{"compound": "Mn6FeInO2", "space_group": "Fm-3m, no. 225", "system": "(001) in-plane biaxial strain of -1.2%", "method": "HSE06", "calculated band gap [eV]": 0.00}
{"compound": "iron monosulfide", "space_group": "P63/mmc, no. 194", "method": "LDA", "density of states within about 0.2 eV of the Fermi level [states/eV per atom]": 1.040}